Simulation summary

Q: What does r²SCAN give for Ir3B2 (Fdd2)?
A: The absorptive part of the interband relative permittivity at 3 eV is 14 and the absorptive part of the interband relative permittivity at 5 eV is 12.